a single Al adatom on Al(111) with Ga in a quarter of its top layer
functional: r2SCAN+rVV10
remark: the added element's arrangement is assumed
energy change upon incorporation by exchange with a surface atom: -0.483 eV

a single W adatom on Cu(111) with Si in a quarter of its top layer
functional: r2SCAN+rVV10
remark: functionals disagree on its spin; the added element's arrangement is assumed
energy change upon incorporation by exchange with a surface atom: -2.184 eV